DFT results

ωB97M-V/SMD//B3LYP-D4 with no outer waters predicts that [ReO<sub>3</sub>(HO<sub>2</sub>)(H<sub>2</sub>O<sub>2</sub>)(H<sub>2</sub>O)](aq) (distorted octahedral, singlet, ligand bound by 1 O and 1 OH, protonated at O ×2 and coordinated O; ligand, in any protonation state: peroxide) has an IAO partial charge of Re of 2.19 e, an intrinsic atomic orbital (IAO) charge of the HO<sub>2</sub> ligand of -0.46 e, an intrinsic atomic orbital (IAO) charge of the H<sub>2</sub>O<sub>2</sub> ligand of 0.05 e, a mean IAO partial charge per oxo oxygen of -0.65 e, a net IAO charge on the coordinated water molecule of 0.17 e and an IAO partial charge of the most positively charged hydrogen atom of 0.444 e.